Calculated properties

[r2SCAN+rVV10] Nb5Si3 in I4/mcm: enthalpy of formation = -0.75 eV per atom [expt.: formation enthalpy = -451.87 kJ/mol (298 K)]